Simulation summary

We ran HSE06 on Pb on the Ga site (Pb_Ga) in Ga7AlAs8 [F-43m] (ordered compound, not a random alloy, Wyckoff site 4a, 4 × As at d_avg = 2.46 Å) and found that its d_NN(Pb–As) at q = +1 is 2.64 Å, its Δr(Pb) from the lattice site, q = +1 is 0.04 Å, its d_NN(Pb–As) at q = 0 is 2.70 Å and its Δr(Pb) from the lattice site, q = 0 is 0.04 Å.